Simulation summary

[rev-vdW-DF2] cobalt replacing one host atom in the outermost plane of the ruthenium (10-11) surface (remark: this method missed its lab check on pure metals): E_f(Co_Ru) referenced to solid Ru and FM bulk Co = 0.03 eV